Computed values

At the r²SCAN+rVV10 level, Ta2ZrHfN4 (space group Pmm2) shows a density of states within about 0.2 eV of the Fermi level of 0.286 states/eV per atom.
According to DFT-LDA, RbO4Cl (space group I-42m) has a theoretical band gap of 5.62 eV.